Simulation summary

1. La8CoNi2Ru [P2/m]: r2SCAN meta-GGA La 5d projected DOS at the Fermi level (states/eV per La atom) 0.83, La 4f projected DOS at the Fermi level (states/eV per La atom) 0.074, Co 3d projected DOS at the Fermi level (states/eV per Co atom) 0.24, Ni 3d projected DOS at the Fermi level (states/eV per Ni atom) 0.17, Ru 4d projected DOS at the Fermi level (states/eV per Ru atom) 0.16
2. ZrZnGa6 [Cmmm]: r2SCAN meta-GGA Zr 4d projected DOS at the Fermi level (states/eV per Zr atom) 0.77, Zn 3d projected DOS at the Fermi level (states/eV per Zn atom) 0.009, Ga 4s projected DOS at the Fermi level (states/eV per Ga atom) 0.071, Ga 4p projected DOS at the Fermi level (states/eV per Ga atom) 0.19